According to DFT (PBE), Zn₂ZrSiO₆ in R3, #146 (remark: doubtful: it includes the strain energy of another functional's geometry) has a formation energy of -2.27 eV/atom.